First-principles data

Formula & System & Method & Result \\
\hline
gaseous Rh(CO)2(NO) & name: dicarbonyl(nitrosyl)rhodium & ωB97M-V//ωB97X-D3(BJ) & N 2p contribution to the orbital occupied by the extra electron at the optimized anion geometry 46 %; O 2p contribution to the orbital occupied by the extra electron at the optimized anion geometry 35 %; C 2p contribution to the orbital occupied by the extra electron at the optimized anion geometry 12 %; RMS radius of the excess-electron orbital in the relaxed anion 2.0 angstrom \\
gaseous InCl(NEtMe) & name: chloro(ethylmethylamido)indium & ωB97M-V//ωB97X-D3(BJ) & N 2p contribution to the orbital occupied by the extra electron at the optimized anion geometry 74 %; H 1s contribution to the orbital occupied by the extra electron at the optimized anion geometry 14 %; In 5p contribution to the orbital occupied by the extra electron at the optimized anion geometry 4 %; C 2p contribution to the orbital occupied by the extra electron at the optimized anion geometry 4 %; RMS radius of the excess-electron orbital in the relaxed anion 1.6 angstrom \\